## ferroelectric Pca2_1 Hf0.5Zr0.5O2(111) film sandwiched between Ru(0001) electrodes under short-circuit conditions, d = 6 cation planes, ordered cation sublattice, hcp Ru strained to be commensurate with the film, one domain, abrupt junctions, P referred to cubic fluorite, added F to outermost cation ratio of 1/2 at the top junction, P↑ (toward the top)
LDA on r2SCAN+rVV10 geometries results
remark: not checked against measurements; includes any change in the interface's reconstruction
energy change from the stoichiometric interface (relative to F2 at 0 K, uncorrected): -3.91 eV per F added

## ferroelectric Pca2_1 Hf0.5Zr0.5O2(001) film sandwiched between Mo(110) electrodes under short-circuit conditions, 8 cation layers, chemically ordered alloy, body-centered cubic Mo strained into lattice match with the film, sharp-interface monodomain model, P relative to Fm-3m fluorite, top-interface F excess of 1/2 per terminating cation, polarized from top to bottom
PBEsol on r2SCAN+rVV10 geometries results
remark: not checked against measurements; includes any change in the interface's reconstruction
energy change from the stoichiometric interface (relative to F2 at 0 K, uncorrected): -3.81 eV per F added

## ferroelectric Pca2_1 Hf0.5Zr0.5O2(001) film sandwiched between Ti-terminated TiN(111) electrodes under short-circuit conditions, t = 8 cation layers, ordered alloy, B1 TiN strain-matched to the film, abrupt monodomain model, P = 0 for cubic fluorite, 1/2 excess F per outermost cation at the top interface, P pointing from top to bottom
RPBE on r2SCAN+rVV10 geometries results
remark: not checked against measurements; the reference film became distorted at an interface; includes any change in the interface's reconstruction
energy change from the stoichiometric interface (relative to F2 at 0 K, uncorrected): -3.96 eV per F added